DFT results

Formula & Space group & System & Functional & Remark & Result \\
\hline
a-InGaZnO$_4$ cooled at a rate of 3 × 10¹² K/s & - & O atom (bonded to 1 In, 1 Ga and 2 Zn; to 1 In, 1 Ga and 1 Zn without the defect; 3.73 Å from the defect) at an O vacancy holding two H (charge 0; as two H on metals; the missing O was bonded to 2 In, 1 Ga and 1 Zn; nearest metals Ga at 1.7 Å, Zn at 2.0 Å, In at 2.2 Å, In at 2.6 Å and Zn at 3.3 Å) & HSE06 on r2SCAN geometries & such values missed their lab check; a learned potential made the glass & ¹⁷O quadrupolar coupling constant C_Q -2.61 MHz \\
cubic AlNi & Pm-3m, #221 & vacancy-mediated Ga diffusion, replacing nickel, with a nickel-site vacancy as its partner & r2SCAN & not checked against measurements & binding energy of the solute–vacancy pair (positive values mean binding) 0.09 eV \\
Pd5HgAs & P4/mmm & r2SCAN structure & LAK + Boltzmann transport with a constant relaxation time & the same calculation in r2SCAN missed its lab check on Hall coefficients for a constant mean free path; a component's sign depends on the scattering that is assumed & normal Hall coefficient at 295 K (low field along a, negative for n-type conduction) 0.774 ×10⁻¹⁰ m³/C; R$_H$ (ordinary, B → 0, B ∥ c, T = 295 K, negative if electron-like) -0.456 ×10⁻¹⁰ m³/C; orientationally averaged weak-field ordinary Hall coefficient at 295 K 0.364 ×10⁻¹⁰ m³/C \\
one tantalum atom on an unsupported, defect-free monolayer of 1H-WSe$_2$ & - & - & rev-vdW-DF2 on r2SCAN+rVV10 geometries & not checked against measurements; a trap on the path costs more to leave; the highest hop lies on one face, not in the crossing; assumes that the spin changes freely & activation energy for penetration of the sheet from the site where it lands 0.31 eV \\
Ga-doped wurtzite Al$_{0.67}$Sc$_{0.33}$N with Ga on 16.7% of cation sites & - & (0001) thin film, in-plane biaxial strain +2%, one Al$_{24}$Sc$_{16}$Ga$_8$N$_{48}$ quasirandom supercell, homogeneous ferroelectric switching along the path through the planar h-BN-like configuration & r2SCAN+rVV10 & this method missed its lab check; real films switch at far lower fields & homogeneous-switching coercive field from the path's steepest slope, forward 16.4 MV/cm; intrinsic coercive field from the maximum slope of the switching path, backward 16.3 MV/cm \\
splitting of chemisorbed Ru(CH$_3$CH) into a ruthenium adatom and adsorbed CH$_3$CH on Ru(0001) & - & - & rev-vdW-DF2 & - & Ru-C separation at the saddle point for the dissociating bond 2.48 Å; TS imaginary mode frequency with a frozen slab (absolute value) 217 cm^-1; transition-state net Bader charge of the adsorbate -0.36 e; zero-point energy correction to the forward activation energy -0.05 eV \\
Si(100) 2×1 with both atoms of every dimer bearing one H & - & etch step (*Si)2(*SiH)GeF + HF(g) → (*Si)2GeF2 + *SiH2 (HF breaking the Ge-Si dimer bond; Ge in place of the reacting Si atom), surface unit cell of 1.18 nm² & transition-state theory on RPBE//r2SCAN+rVV10 & r2SCAN+rVV10 missed its lab check on barriers & log10 of the rate per vacant site in s⁻¹ for barrier crossing from the gas phase, 1 Torr and 25 °C -19.6; log10 of the rate per vacant site in s⁻¹ for barrier crossing from the gas phase, 1 Torr and 250 °C -9.8; log10 of the rate per vacant site in s⁻¹ for barrier crossing from the gas phase, 1 Torr and 600 °C -4.5; log10 of the unimolecular rate constant in s⁻¹ at 25 °C, adsorbed state to transition state -12.1 \\
tetragonal Al$_3$Ru$_2$ & I4/mmm, #139 & Cl interstitial migration & PBEsol on rescaled r2SCAN geometries & not checked against measurements; reaching this path from the most stable site may cost more & diffusion barrier in the (001) plane without zero-point correction 1.64 eV; ZPE-corrected (001) in-plane migration barrier (ZPE from r2SCAN) 1.62 eV \\
Li adatom on suspended single-layer 1H-MoS$_2$ with a single Re_Mo substitution & - & - & HSE06+rVV10 on r2SCAN+rVV10 geometries & the same calculation in r2SCAN+rVV10 missed its lab check & depth of the deepest binding site below the free-atom energy (positive if bound) 2.21 eV; transition-state energy relative to the isolated atom, for passage through the sheet 0.78 eV; energy relative to an adatom on the pristine sheet at its deepest site -0.28 eV; saddle-point energy for permeation through the sheet, relative to an adatom on the pristine sheet 2.71 eV \\
monoclinic HfO$_2$ & - & H$_\text{i}$–La$_\text{Hf}$ center, net magnetization 2 μB (q = +2), 1 μB (q = +1) & DD-r2SCAN & the same atoms are lower as another defect; the host itself traps this carrier about as well & trap level E$_t$ − E$_v$ (+1/+2) 0.76 eV; trap depth E$_c$ − E$_t$ (+1/+2) 5.82 eV \\
chlorine substituting for oxygen in amorphous indium gallium zinc oxide (In:Ga:Zn = 1:1:4) & - & at an O site with original bond lengths of 1.85 and 1.85 Å (Ga–O) and 1.92 Å (Zn–O), E$_F$ at the CBM, relative to ½Cl$_2$ and ½O$_2$ & HSE06 (relaxed in HSE06) & a learned potential made the glass; not checked against measurements; one site in one model; includes a lasting rearrangement of the glass & ΔE$_f$ (charge -1) 3.78 eV \\
gaseous WCl(NH2) & - & name: amidochlorotungsten & PBE0-D3(BJ)//ωB97X-D3(BJ) & not checked against measurements & vertical detachment energy of the anion 1.11 eV \\